DFT results

[r2SCAN+rVV10] AlN(0001) slab with three F adatoms per four first-layer Al atoms, surface Al atom (bonded to F and 3 N; 1.7 Å below the adsorbate-free surface's top heavy atom) beside intact adsorbed BCl3, coverage = 1.00/nm2 (remark: the slab has an unscreened polarization field; a bond of the surface opens): interatomic distance between bonded Al and F atoms = 1.65 angstrom, shortest Al–N bond = 1.90 angstrom, longest Al-N bond distance = 1.92 angstrom